First-principles data

MACE-MPA-0+D3(BJ) (machine-learned potential) run on MgZn2O3 [P63mc] finished: E − E(P3m1 order, 33% unlike pairs) = 1.228 meV atom⁻¹
GGA-PBEsol run on Cd2ZnTe3 [P63mc] (remark: doubtful: it includes the strain energy of another functional's geometry) finished: E − E(P3m1 order, 33% unlike pairs) = 0.059 meV atom⁻¹
PBE+D4 run on GaAlN2 [P3m1], P3m1 atomic arrangement with 50% mixed pairs (remark: doubtful: it includes the strain energy of another functional's geometry) finished: E − E(P3m1 order, 33% unlike pairs) = 1.402 meV atom⁻¹
PET-OMat-S+D3(BJ) (machine-learned potential) run on Ga2PAs [P3m1], P3m1 order with 17% unlike pairs finished: E − E(P3m1 order, 33% unlike pairs) = -0.192 meV atom⁻¹
r²SCAN0 run on MgZnO2 [P3m1], P3m1 atomic arrangement with 17% mixed pairs (remark: doubtful: it includes the strain energy of another functional's geometry) finished: E − E(P3m1 order, 33% unlike pairs) = 2.060 meV atom⁻¹
GGA-PBEsol run on Ga2AlN3 [P63mc] finished: E − E(P3m1 order, 33% unlike pairs) = 0.031 meV atom⁻¹
r²SCAN+D3(BJ) run on Zn3S2Se [P63mc] (remark: doubtful: it includes the strain energy of another functional's geometry) finished: E − E(P3m1 order, 33% unlike pairs) = 0.004 meV atom⁻¹